Computed values

Q: What does PBEsol ΔSCF on r2SCAN geometries give for the Hf–H complex (Hf$_\text{La}$–H$_\text{i}$) in hexagonal La$_2$O$_3$ (charge 0, on the O site with 4 La at 2.37 to 2.45 Å, atom: O with 1 Hf at 2.18 Å and 4 La at 2.67 to 2.79 Å, 2.2 Å from the defect) (remark: such values missed their lab check)?
A: The O 1s BE shift referenced to the same crystallographic site in the pristine host is 0.42 eV and the O 1s core-level binding energy shift relative to the average over O sites in the perfect crystal is 0.17 eV.

Task: estimate the LAK ΔSCF on r2SCAN geometries result for an O atom (neighbours Ga at 1.83 Å (which has 4 O), Ga at 1.87 Å (4 O), Zn at 2.07 Å (4 O)) in amorphous gallium-zinc oxide (1:1 Ga:Zn) (non-defective cell, melt-quench realization 6) (remark: not checked against measurements; a learned potential made the glass).
Answer: XPS chemical shift ΔE$_b$ of the O 1s level relative to its mean in the defect-free film 0.32 eV

Q: What does HSE06 ΔSCF on r2SCAN+rVV10 geometries give for an O atom (in a molecule with no bond to the surface; bonded to C; accepting 2 H bonds from O) of intact adsorbed EtCOOH on hydroxylated α-Al2O3(0001), with 15.3 bridging OH per nm² (coverage 0.73 per nm²) (remark: not checked against measurements)?
A: The O 1s core-electron binding-energy shift relative to molecular propanoic acid in the gas phase, O bound to C is -1.53 eV.

Q: What does LAK ΔSCF on r2SCAN geometries give for an O atom (neighbours Ga at 1.88 Å (which has 4 O), Zn at 1.95 Å (3 O), In at 2.16 Å (5 O); 2.08 Å from the defect) at an O vacancy holding one H (charge -1; as H on metal; the missing O was bonded to 1 In, 1 Ga and 1 Zn; nearest metals Ga at 1.7 Å, In at 2.0 Å, Zn at 2.2 Å, Ga at 3.2 Å and Ga at 3.7 Å) in amorphous In-Ga-Zn oxide (In:Ga:Zn = 1:4:1) (remark: not checked against measurements; a learned potential made the glass; metals trap two of the electrons, and in HSE06 such forms are almost never as stable as charge +1; without the cell's charged background, about 0.2 eV higher per unit of positive charge)?
A: The XPS chemical shift ΔE$_b$ of the O 1s level relative to its mean in the defect-free film is -0.77 eV.

Task: estimate the HSE06 ΔSCF result for an O atom (bonded to 2 Al at 1.80 to 1.83 Å and 1 Zr at 2.17 Å; 4.7 Å from the defect's centre; 0.1 Å into the amorphous ZrO2 from the interface) at an O vacancy (charge +2; 0.9 Å into the amorphous Al2O3 from the interface) in a stack of amorphous ZrO2 on amorphous Al2O3 (remark: atoms' shifts narrowly missed their lab check; one small model of the interface; includes a wider rearrangement of the stack; atoms move off their sites).
Answer: oxygen 1s binding energy minus its average over the interior of the amorphous ZrO$_2$ lacking the defect 1.35 eV

Q: What does LAK ΔSCF on r2SCAN geometries give for an O atom (neighbours In at 2.05 Å (which has 6 O), In at 2.19 Å (5 O), In at 2.21 Å (6 O); 3.93 Å from the defect) at an O vacancy holding one H (charge -1; as H on metal; the missing O was bonded to 1 In and 2 Ga; nearest metals Ga at 1.7 Å, Ga at 1.9 Å, In at 2.2 Å, In at 3.2 Å and Ga at 3.5 Å) in amorphous indium-gallium oxide (1:2 In:Ga) (remark: not checked against measurements; a learned potential made the glass; the structure isn't a minimum in HSE06; metals trap two of the electrons, and in HSE06 such forms are almost never as stable as charge +1; without the cell's charged background, about 0.2 eV higher per unit of positive charge)?
A: The XPS chemical shift ΔE$_b$ of the O 1s level relative to its mean in the defect-free film is -1.12 eV.

Q: What does PBEsol ΔSCF on HSE06 geometries give for an O atom (bonded to 1 Si at 1.62 Å and 2 Hf at 2.06 to 2.34 Å; 4.0 Å from the defect's centre; 0.9 Å into the amorphous HfO2 from the interface) at an O vacancy with added H (charge +1; 1.2 Å into the amorphous HfO2 from the interface) in a stack of HfO$_2$ on SiO$_2$ (both amorphous) (remark: atoms' shifts narrowly missed their lab check; one small model of the interface)?
A: The oxygen 1s binding energy minus its average over the interior of the amorphous HfO$_2$ lacking the defect is 1.15 eV, the ΔE$_{init}$(O 1s) relative to the mean binding energy inside defect-free a-HfO$_2$ is 0.57 eV and the O 1s CLS, screening part (ref. mean line inside defect-free a-HfO$_2$) is 0.58 eV.

Q: What does r2SCAN ΔSCF give for an O atom (of a hydroxyl; neighbours Zn at 1.99 Å (which has 4 O), In at 2.30 Å (6 O), In at 2.46 Å (6 O); H at 0.983 Å; 0.98 Å from the defect) at interstitial H (charge +1; as a hydroxyl; nearest metals Zn at 2.4 Å, Zn at 2.6 Å, In at 2.7 Å, In at 2.9 Å and In at 2.9 Å) in amorphous indium-zinc oxide (2:1 In:Zn) (remark: a learned potential made the glass; without the cell's charged background, about 0.2 eV higher per unit of positive charge)?
A: The XPS chemical shift ΔE$_b$ of the O 1s level relative to its mean in the defect-free film is 1.82 eV.

Task: estimate the PBEsol ΔSCF on r2SCAN geometries result for an O atom (bonded to 1 Si at 1.72 Å and 2 Al at 1.84 Å; bonded to the added Si; 3.9 Å into the amorphous Al2O3 from the electrode's outer plane) at Si on Al's site (2.9 Å into the amorphous Al2O3 from the electrode's outer plane) in a stack of amorphous Al2O3 between TaN(001) electrodes with 4.8 more O per nm² (remark: atoms' shifts narrowly missed their lab check; one small model of the interface; the stack has a lower, rebuilt form; the shift's zero is unsure by a few tenths of an eV).
Answer: O 1s core-level shift relative to the mean binding energy 3 to 5.5 Å from the metal in defect-free amorphous Al$_2$O$_3$ 1.27 eV, initial-state term of ΔE$_B$(O 1s) relative to the mean E$_B$ at 3–5.5 Å from the metal in defect-free amorphous Al$_2$O$_3$ 1.29 eV and final-state term of ΔE$_B$(O 1s) relative to the mean E$_B$ at 3–5.5 Å from the metal in defect-free amorphous Al$_2$O$_3$ -0.02 eV

Task: estimate the r2SCAN ΔSCF on HSE06 geometries result for an O atom (bonded to 2 Al at 1.81 to 1.92 Å and 2 Zn at 1.98 to 2.17 Å; 3.4 Å from the defect's centre; at the interface) at N on O's site with added H (charge 0; 1.7 Å into the amorphous InGaZn4O7 from the interface) in a stack of Al$_2$O$_3$ on InGaZn$_4$O$_7$ (both amorphous) (remark: atoms' shifts narrowly missed their lab check; one small model of the interface).
Answer: ΔBE (O 1s, same atom, with defect minus without) 0.10 eV

Task: estimate the HSE06 ΔSCF on r2SCAN geometries result for a hydroxyl's O at interstitial H (charge -1; with two electrons trapped on metals) in amorphous indium-gallium oxide (1:1 In:Ga) (remark: a learned potential made the glass; without the cell's charged background, about 0.2 eV higher per unit of positive charge; some sites may ionize in a larger cell; some sites aren't minima in HSE06; most sites include a lasting rearrangement of the glass; most sites are probably less stable than at charge +1).
Answer: mean core-level binding-energy shift ΔE$_B$ of O 1s (7 sites bonded to 1 In and 1 Ga, zero at the O average of the defect-free film) 0.88 eV

Q: What does HSE06 ΔSCF give for an O atom (bonded to 2 Si at 1.63 to 1.65 Å with an angle of 123°; 3.4 Å from the defect's centre; 0.3 Å into the amorphous SiO2 from the interface) at interstitial H (charge 0; spin moment 1 μB; 0.1 Å into the 4H-SiC from the interface) in a stack of SiO2 on 4H-SiC(1-100) (remark: atoms' shifts narrowly missed their lab check; one small model of the interface; the mean of any spin-split line)?
A: The ΔBE (O 1s, same atom, with defect minus without) is -0.02 eV.

Task: estimate the r2SCAN ΔSCF on HSE06 geometries result for an O atom (bonded to 2 Al at 1.77 to 1.78 Å and 1 Ga at 1.83 Å; 2.4 Å from the defect's centre; 0.2 Å into the amorphous Al2O3 from the interface) at an O vacancy (charge 0; 1.9 Å into the amorphous Al2O3 from the interface) in a stack of Al$_2$O$_3$ on InGa$_3$Zn$_2$O$_8$ (both amorphous) (remark: atoms' shifts narrowly missed their lab check; one small model of the interface).
Answer: ΔBE (O 1s, same atom, with defect minus without) 0.25 eV

Q: What does HSE06 ΔSCF on r2SCAN geometries give for a hydroxyl's O at interstitial H (charge -1; with two electrons trapped on metals) in a-InGaZnO (In:Ga:Zn = 10:1:1) (remark: a learned potential made the glass; without the cell's charged background, about 0.2 eV higher per unit of positive charge; most sites may ionize in a larger cell; some sites aren't minima in HSE06; most sites include a lasting rearrangement of the glass; most sites are probably less stable than at charge +1)?
A: The O 1s BE shift vs. the defect-free film's O mean (average of the 10 sites with 3 In as bonded neighbors) is 1.41 eV.

Q: What does HSE06 ΔSCF on r2SCAN geometries give for an O atom (neighbours Ga at 1.84 Å (which has 4 O), Ga at 1.85 Å (5 O), Ga at 2.02 Å (4 O); 2.54 Å from the defect) at an O vacancy holding two H (charge 0; as two H on metals; the missing O was bonded to 2 Ga and 1 Zn; nearest metals Ga at 1.7 Å, Ga at 1.9 Å, Zn at 2.0 Å, Ga at 3.0 Å and Ga at 3.2 Å) in amorphous gallium-zinc oxide (5:1 Ga:Zn) (remark: not checked against measurements; a learned potential made the glass)?
A: The XPS chemical shift ΔE$_b$ of the O 1s level relative to its mean in the defect-free film is -0.26 eV.

Q: What does HSE06 ΔSCF on r2SCAN geometries give for the Be–Li complex (Be$_\text{Ga}$–Li$_\text{i}$) in monoclinic Ga$_2$O$_3$ (charge 0, on the Ga site with 4 O at 1.84 to 1.87 Å, atom: O with 1 Be at 1.59 Å, 1 Li at 1.79 Å and 2 Ga at 1.97 Å, 1.6 Å from the defect) (remark: such values missed their lab check)?
A: The O 1s BE shift referenced to the same crystallographic site in the pristine host is 0.19 eV and the O 1s core-level binding energy shift relative to the average over O sites in the perfect crystal is -0.04 eV.

Task: estimate the r2SCAN ΔSCF result for an O atom (bonded to 2 Hf at 1.97 to 2.04 Å and 1 La at 2.41 Å; bonded to the added La; 2.7 Å into the monoclinic HfO2(001) from the electrode's outer plane) at La on Ti's site (0.5 Å outside the electrode's outer plane) in a stack of monoclinic-phase HfO$_2$(001) capacitor with Ti$_3$AlC(001) electrodes (remark: atoms' shifts narrowly missed their lab check; one small model of the interface; atoms move off their sites; the stack's own moments are left out).
Answer: ΔBE (O 1s, same atom, with defect minus without) -0.24 eV

Q: What does HSE06 ΔSCF on r2SCAN geometries give for vanadium substituting for Ge in tetragonal GeO$_2$ (charge +1, atom: O with 1 V at 1.85 Å and 2 Ge at 1.92 to 1.95 Å, 1.9 Å from the defect) (remark: such values missed their lab check)?
A: The binding-energy shift of the O 1s photoemission peak from its position in the defect-free material is 0.23 eV.

Task: estimate the PBEsol ΔSCF on r2SCAN+rVV10 geometries result for an O atom (in HO2; bonded to O, and to Sn of the surface; accepting an H bond from O) of the adsorbed product of the step OH* + H2O2 → OOH* + H2O on hydroxylated rutile SnO2(110), with 4.7 terminal OH and 4.7 bridging OH per nm² (coverage 0.78 per nm²) (remark: not checked against measurements; the product may have lower forms).
Answer: O 1s core-electron binding energy shift (ΔCEBE) from the O with bonded neighbours H and O in H$_2$O$_2$ vapour -3.65 eV

Q: What does HSE06 ΔSCF give for an O atom (bonded to 3 Al at 1.79 to 1.82 Å; 5.3 Å into the amorphous Al2O3 from the interface) in a stack of Al$_2$O$_3$ on In$_3$GaZn$_2$O$_8$ (both amorphous) (remark: atoms' shifts narrowly missed their lab check; one small model of the interface)?
A: The O 1s BE shift (reference: mean peak position inside the amorphous Al$_2$O$_3$ film) is 0.04 eV.

Task: estimate the r2SCAN ΔSCF on r2SCAN+rVV10 geometries result for an O atom (bonded to C, and to Si of the surface; accepting an H bond from O) of intact adsorbed acetone on a-Si$_2$N$_2$O terminated by NH$_2$ (1.7 nm⁻²), OH (3.4 nm⁻²) and NH (3.4 nm⁻²) (θ = 0.85 nm⁻²) (remark: not checked against measurements; one small patch, and a learned potential made the glass; the surface is metastable, as it has a lower form).
Answer: core-level O 1s binding-energy shift (relative to O bonded to C in gaseous acetone) -0.91 eV, initial-state part of the O 1s shift (relative to O bonded to C in gaseous acetone) 0.57 eV and final-state (screening) part of the O 1s shift (relative to O bonded to C in gaseous acetone) -1.48 eV

Task: estimate the r2SCAN ΔSCF on HSE06 geometries result for an O atom (bonded to 4 In at 2.16 to 2.27 Å; 2.8 Å from the defect's centre; 4.8 Å into the amorphous In2O3 from the interface) at an O vacancy with added 2 F (charge 0; 5.5 Å into the amorphous In2O3 from the interface) in a stack of HfO$_2$ on In$_2$O$_3$ (both amorphous) (remark: atoms' shifts narrowly missed their lab check; one small model of the interface; includes a wider rearrangement of the stack).
Answer: oxygen 1s binding energy minus its average over the interior of the amorphous In$_2$O$_3$ lacking the defect 0.60 eV

Task: estimate the r2SCAN ΔSCF on HSE06 geometries result for an added O atom (bonded to 1 H at 0.96 Å, 1 Ga at 1.84 Å and 1 Al at 1.96 Å; 0.7 Å into the amorphous Al2O3 from the interface at the Ga face (0001) of Al0.25Ga0.75N) at a Ga dangling bond (backed by three N) with added OH (charge 0; 0.3 Å into the amorphous Al2O3 from the interface at the Ga face (0001) of Al0.25Ga0.75N) in a stack of Al$_2$O$_3$/Al$_{0.25}$Ga$_{0.75}$N(0001) interface (remark: atoms' shifts narrowly missed their lab check; one small model of the interface; the glass has partly ordered).
Answer: oxygen 1s binding energy minus its average over the interior of the amorphous Al$_2$O$_3$ lacking the defect 1.03 eV

Task: estimate the LAK ΔSCF on r2SCAN geometries result for an O atom (of a hydroxyl; neighbours Zn at 1.98 Å (which has 4 O), In at 2.17 Å (6 O); H at 0.968 Å; 0.97 Å from the defect) at interstitial H (charge -1; as a hydroxyl; nearest metals Zn at 2.4 Å, In at 2.7 Å, In at 3.1 Å, Ga at 3.1 Å and Ga at 3.2 Å) in a-InGaZnO (In:Ga:Zn = 4:1:1) (remark: a learned potential made the glass; it may ionize in a larger cell; metals trap two of the electrons, and in HSE06 such forms are almost never as stable as charge +1; includes a lasting rearrangement of the glass; without the cell's charged background, about 0.2 eV higher per unit of positive charge).
Answer: XPS chemical shift ΔE$_b$ of the O 1s level relative to its mean in the defect-free film 1.07 eV

Task: estimate the HSE06 ΔSCF on r2SCAN geometries result for an O atom (neighbours Zn at 1.90 Å (which has 4 O), Zn at 1.95 Å (4 O), Zn at 2.01 Å (4 O), In at 2.16 Å (5 O)) in amorphous In-Zn oxide (In:Zn = 1:3) (defect-free, quenched sample 7) (remark: not checked against measurements; a learned potential made the glass).
Answer: XPS chemical shift ΔE$_b$ of the O 1s level relative to its mean in the defect-free film 0.24 eV

Q: What does LAK ΔSCF on r2SCAN geometries give for an O atom (neighbours Zn at 1.90 Å (which has 3 O), Zn at 1.97 Å (4 O), Zn at 2.04 Å (5 O), In at 2.48 Å (5 O); 2.96 Å from the defect) at interstitial H (charge -1; as H on metal; nearest metals Zn at 1.7 Å, In at 1.9 Å, Zn at 2.2 Å, Zn at 3.3 Å and Zn at 3.3 Å) in a-InGaZnO (In:Ga:Zn = 5:1:6) (remark: not checked against measurements; a learned potential made the glass; usually not the lowest form at this charge; without the cell's charged background, about 0.2 eV higher per unit of positive charge)?
A: The XPS chemical shift ΔE$_b$ of the O 1s level relative to its mean in the defect-free film is -0.23 eV.

Task: estimate the PBEsol ΔSCF on r2SCAN+rVV10 geometries result for an O atom (bonded to C and Ta; one of 5 alike) of intact adsorbed Ta(OEt)5 on (101) face of alpha-cristobalite SiO$_2$ carrying 4.9 hydroxyls per square nanometre as single silanols (θ = 0.61 nm⁻²) (remark: not checked against measurements).
Answer: core-level O 1s binding-energy shift (relative to O bonded to C and Ta in gaseous Ta(OEt)5) -0.18 eV

Task: estimate the r2SCAN ΔSCF on HSE06 geometries result for an O atom (bonded to 3 Ga at 1.86 to 1.95 Å; 2.5 Å from the defect's centre; 6.0 Å into the β-Ga2O3 from the other interface) at an O vacancy (charge 0; 6.0 Å into the β-Ga2O3 from the interface) in a stack of amorphous Al$_2$O$_3$ on ($\bar{2}$01) β-Ga$_2$O$_3$ (remark: atoms' shifts narrowly missed their lab check; one small model of the interface; the glass has partly ordered).
Answer: ΔBE (O 1s, same atom, with defect minus without) 0.20 eV

Q: What does LAK ΔSCF on r2SCAN geometries give for the O atom (of those within 4 Å) whose 1s level changes most at an O vacancy (charge +2) in a-InGaZnO (In:Ga:Zn = 2:1:1) (remark: not checked against measurements; a learned potential made the glass; without the cell's charged background, about 0.2 eV higher per unit of positive charge; some sites aren't minima in HSE06; some sites include a lasting rearrangement of the glass)?
A: The mean O 1s core-level binding-energy shift over 34 sites (relative to the O mean in the defect-free film) is 0.40 eV, the O 1s BE shift vs. the defect-free film's O mean (lowest of 34 sites) is -1.01 eV, the O 1s BE shift vs. the defect-free film's O mean (highest of 34 sites) is 1.13 eV, the mean core-level binding-energy shift ΔE$_B$ of O 1s (4 sites bonded to 2 In and 1 Ga, zero at the O average of the defect-free film) is 0.42 eV and the average O 1s binding energy shift of the 4 O atoms coordinated by 2 In, 1 Ga and 1 Zn, with respect to the O average in the defect-free film is 0.58 eV.

Q: What does PBEsol ΔSCF on r2SCAN+rVV10 geometries give for an O atom (bonded to H and C; accepting an H bond from O, donating an H bond to O) of intact adsorbed hexafluoroacetylacetone (enol) on hydroxylated monoclinic HfO2(-111), with 2.3 terminal OH, 2.3 bridging OH and 2.3 H2O per nm² (coverage 0.76 per nm²) (remark: not checked against measurements; at best metastable, as a reacted form is lower; a bond of the surface opens)?
A: The O 1s core-level shift (CLS) vs. O bonded to H and C in gas-phase Hhfac is -2.82 eV.

Task: estimate the r2SCAN ΔSCF result for an O atom (bonded to 1 Mg at 1.99 Å and 2 Zr at 2.00 to 2.05 Å; bonded to the added Mg; 4.2 Å into the monoclinic ZrO2(010) from the electrode's outer plane) at Mg on Zr's site (3.2 Å into the monoclinic ZrO2(010) from the electrode's outer plane) in a stack of MIM structure with a monoclinic ZrO$_2$(010) dielectric, TiN(001) electrodes and 5.5 × 10¹⁴ cm⁻² of excess O (remark: atoms' shifts narrowly missed their lab check; one small model of the interface; includes a wider rearrangement of the stack).
Answer: ΔBE (O 1s, same atom, with defect minus without) -0.16 eV

Task: estimate the r2SCAN ΔSCF result for Be on Al's site next to O on As's site in zinc-blende AlAs (space group F-43m) (charge 0, atom: O with 3 Al at 1.92 Å, part of the defect) (remark: such values missed their lab check; one k-point can split like atoms by about 0.3 eV).
Answer: O 1s binding energy minus that of oxygen substituting for arsenic in charge state +1 -0.27 eV, O 1s BE shift due to initial-state effects, relative to the O-on-As defect at q = +1 -0.34 eV and final-state component of the O 1s CLS (vs. O_As with q = +1) 0.07 eV